DFT results

Calculations on Cu2Ca2OI5 (C2/m, no. 12) (element: O) with BSE on r2SCAN yield an E_CBM − E_peak for the first O K-edge XANES peak (BSE) of 4.1 eV and an O K-edge XLD of 15.11 Mb.

Calculations on NO2B2F7 (C2/c, no. 15) (element: O) with BSE on r2SCAN yield an E_CBM − E_peak for the first O K-edge XANES peak (BSE) of 8.8 eV and an O K-edge XLD of 10.53 Mb.

Calculations on CsOF8P (P-1, no. 2) (element: O) with BSE on r2SCAN yield an E_CBM − E_peak for the first O K-edge XANES peak (BSE) of 8.9 eV and an O K-edge XLD of 24.16 Mb.

Calculations on VOF4 (P2_1/m, no. 11) (element: O) with BSE on r2SCAN yield an E_CBM − E_peak for the first O K-edge XANES peak (BSE) of 3.6 eV and an O K-edge XLD of 12.12 Mb.

Calculations on AlCs2OHF5 (C2/m, no. 12) (element: O) with BSE on r2SCAN yield an E_CBM − E_peak for the first O K-edge XANES peak (BSE) of 7.6 eV and an O K-edge XLD of 17.71 Mb.

With BSE on r2SCAN, we obtain for NOPF6 (I2_13, no. 199) (element: O) an E_CBM − E_peak for the first O K-edge XANES peak (BSE) of 8.5 eV and an O K-edge XLD of 0.00 Mb.

With BSE on r2SCAN, we obtain for TaOI3 (C2/m) (element: O) an E_CBM − E_peak for the first O K-edge XANES peak (BSE) of 0.1 eV and an O K-edge XLD of 4.26 Mb.